DFT results

1. Hf<sub>4</sub>SnSiC<sub>2</sub> (P-6m2, #187): r²SCAN Hf 5d partial density of states at the Fermi level per eV per Hf atom 0.41, Sn 5s partial density of states at the Fermi level per eV per Sn atom 0.010, Sn 5p partial density of states at the Fermi level per eV per Sn atom 0.12, Si 3p partial density of states at the Fermi level per eV per Si atom 0.27, C 2p partial density of states at the Fermi level per eV per C atom 0.042
2. PdIr<sub>5</sub>S<sub>8</sub> (F-43m, #216): r²SCAN interband ε<sub>2</sub> at 3 eV 15, interband ε<sub>2</sub> at 5 eV 8.0